Task: estimate the WC result for Cu$_{3}$Ti$_{5}$ (space group P$\bar{4}$m2) (remark: doubtful: it includes the strain energy of another functional's geometry).
Answer: ΔE$_{f}$ -0.04 eV per atom

Q: What does PBEsol give for Zr$_{6}$C$_{5}$ (space group C2/m)?
A: The ΔE$_{f}$ is -0.92 eV per atom.

Task: estimate the LDA result for GeSiCSn (space group P$\bar{4}$m2) (remark: doubtful: it includes the strain energy of another functional's geometry).
Answer: ΔE$_{f}$ 0.51 eV per atom

Q: What does PBEsol give for SnMg$_{2}$GeAs$_{4}$ (space group I$\bar{4}$)?
A: The ΔE$_{f}$ is -0.25 eV per atom.

Task: estimate the r2SCAN result for Ga$_{3}$PSb$_{2}$ (space group P3m1).
Answer: ΔE$_{f}$ -0.24 eV per atom

Task: estimate the r²SCAN-L result for CuAuYSi$_{2}$ (space group I$\bar{4}$m2).
Answer: ΔE$_{f}$ -0.52 eV per atom

Task: estimate the LDA result for VTiHfN$_{3}$ (space group Imm2) (remark: doubtful: it includes the strain energy of another functional's geometry).
Answer: ΔE$_{f}$ -1.84 eV per atom

Task: estimate the r2SCAN result for AlAu$_{2}$Sr (space group R$\bar{3}$m).
Answer: ΔE$_{f}$ -0.69 eV per atom

Q: What does PET-MAD-S 1.6 (machine-learned potential) give for YLu3C2F4 (space group Cm)?
A: The ΔE$_{f}$ is -2.68 eV per atom.

Q: What does OFR2 give for Be2CdSe3 (space group Cc)?
A: The ΔE$_{f}$ is -0.77 eV per atom.

Task: estimate the r²SCAN+D3(BJ)-ATM+SOC result for Au$_{3}$La$_{3}$SbP$_{2}$H$_{3}$ (space group R3).
Answer: ΔE$_{f}$ -0.92 eV per atom

Q: What does RPA@r²SCAN give for beta-AlPt?
A: The ΔE$_{f}$ is -0.95 eV per atom.
In experiments on AlPt (P213), the formation enthalpy is -47.95 kcal/mol (298 K).

Q: What does r2SCAN give for Rb6OTe2 (space group Fm-3m)?
A: The ΔE$_{f}$ is -1.19 eV per atom.

Q: What does HSE06 give for Cu$_{3}$Mg$_{2}$Si (space group R$\bar{3}$m)?
A: The ΔE$_{f}$ is -0.21 eV per atom.

Q: What does rVV10 give for WNiF$_{6}$ (space group R$\bar{3}$) (remark: doubtful: it includes the strain energy of another functional's geometry)?
A: The ΔE$_{f}$ is -2.26 eV per atom.

Task: estimate the mBEEF result for Ga2Al4P3As3 (space group P3m1).
Answer: ΔE$_{f}$ -0.60 eV per atom

Task: estimate the LDA result for ZrHfWO$_{6}$ (space group P312).
Answer: ΔE$_{f}$ -3.09 eV per atom

Task: estimate the HSE06 result for Hf5TiS6 (space group P-62m).
Answer: ΔE$_{f}$ -1.66 eV per atom

Q: What does SCAN+rVV10 give for Mg₃SOSe (space group No. 9)?
A: The ΔE$_{f}$ is -1.92 eV per atom.

Q: What does LDA give for Cu$_{2}$SrGeS$_{2}$Se$_{2}$ (space group C2) (remark: doubtful: it includes the strain energy of another functional's geometry)?
A: The ΔE$_{f}$ is -0.76 eV per atom.

Task: estimate the HSE06 result for Au2MgSiTe4 (space group I-4).
Answer: ΔE$_{f}$ -0.31 eV per atom

Q: What does optB86b-vdW give for Sn3ZrS7Te (space group P3m1) (remark: doubtful: it includes the strain energy of another functional's geometry)?
A: The ΔE$_{f}$ is -0.73 eV per atom.

Q: What does r2SCAN give for Al$_{2}$SrB$_{2}$O$_{7}$ (space group R32)?
A: The ΔE$_{f}$ is -3.11 eV per atom.

Q: What does PBEsol+D3(BJ) give for Al$_{3}$SrSi (space group I4mm)?
A: The ΔE$_{f}$ is -0.26 eV per atom.

Task: estimate the r2SCAN result for Zn$_{3}$Mg$_{3}$SiO$_{8}$ (space group C2/m).
Answer: ΔE$_{f}$ -2.39 eV per atom

Q: What does r²SCAN+D3(BJ) give for CaO$_{4}$ (space group P2/m)?
A: The ΔE$_{f}$ is -1.06 eV per atom.

Q: What does r²SCAN+D3(BJ)-ATM give for Pt$_{5}$CdAs (space group P4/mmm)?
A: The ΔE$_{f}$ is -0.31 eV per atom.

Q: What does SevenNet-0 (machine-learned potential) give for Ga$_{3}$InSb$_{3}$As (space group Pmm2)?
A: The ΔE$_{f}$ is -0.16 eV per atom.

Task: estimate the PBEsol+D3 result for ZnCaK$_{2}$F$_{6}$ (space group Fm$\bar{3}$m).
Answer: ΔE$_{f}$ -3.06 eV per atom

Task: estimate the HSE06 result for Mg3Cu2Zn (space group Cmmm) (remark: doubtful: it includes the strain energy of another functional's geometry).
Answer: ΔE$_{f}$ -0.08 eV per atom

Q: What does OFR2 give for K$_{2}$RbCsSe$_{2}$ (space group P4mm)?
A: The ΔE$_{f}$ is -1.15 eV per atom.

Q: What does PBEsol give for Ta$_{2}$AlLuO$_{8}$ (space group P2/m)?
A: The ΔE$_{f}$ is -3.08 eV per atom.